Task: estimate the r²SCAN-L result for In substituting for Mg in MgLaY [I4mm] (1 in 9).
Answer: average DOS within approximately ±0.4 eV of the Fermi level 1.276 states/eV per atom

Q: What does HSE06 hybrid DFT give for an iron-for-rhodium substitution in Li3RhH4 [Cmcm] (on 1 of 8 sublattice sites) (remark: doubtful: the moment doesn't fit the electron count, so bands are partly filled on this k-mesh)?
A: The calculated largest gap near EF is 0.670 eV, the calculated E_gap (HOMO-LUMO) is 0.000 eV, the M_tot per cell is 1.992 μ_B and the largest atomic spin magnetic moment is 1.793 μ_B.

Task: estimate the r²SCAN+rVV10 result for KGaSe2 [C2/c].
Answer: average volume per atom 29.1 A^3/atom

Q: What does r2SCAN meta-GGA give for Rb8Sn4Te19I [Cm]?
A: The unit cell dimension a is 16.04 Å, the b-axis length is 12.73 Å and the lattice parameter c is 12.24 Å.

Q: What does HSE06 hybrid DFT give for a cobalt-for-germanium substitution in A15 triniobium germanide [Pm-3n] (on 1 of 8 sublattice sites)?
A: The average DOS within approximately ±0.4 eV of the Fermi level is 0.801 states/eV per atom.

Q: What does DFT-LDA give for BaSrZn6In [P3m1]?
A: The average volume per atom is 20.1 A^3/atom.

Q: What does PET-MAD-S 1.6 (machine-learned potential) give for neutral antisite gallium on the indium sublattice (site 1 of 3) in In3Ga2P4Sb [P1] (supercell size: 40 atoms, reference: pure elements)?
A: The defect formation energy is -0.13 eV.

Task: estimate the MS1 result for a bismuth-for-calcium substitution (site 1 of 3) in SrCa5O6 [C2/m] (on 1 of 15 sublattice sites) (remark: doubtful: it includes the strain energy of another functional's geometry).
Answer: energy of substitution 6.10 eV

Task: estimate the r2SCAN meta-GGA result for an arsenic-for-selenium substitution (next to 3 Cu and 1 Si) in Cu2SiSe3 [Imm2] (on 1 of 15 sublattice sites).
Answer: average DOS within approximately ±0.4 eV of the Fermi level 0.189 states/eV per atom

Task: estimate the r2SCAN meta-GGA result for a Cs2BaSn2S4(010) slab [C2/m] (slab thickness = 8.3 Å).
Answer: surface energy γ 0.22 J/m²

Task: estimate the r2SCAN meta-GGA result for an Y3AsS2(100) slab [Immm] (slab thickness = 5.9 Å).
Answer: work function 2.77 eV

Q: What does SOGGA give for a neutral vacant germanium site (6-fold site) in Nb10Ge7 [P-31m] (34 atoms per supercell)?
A: The average DOS within approximately ±0.4 eV of the Fermi level is 0.646 states/eV per atom.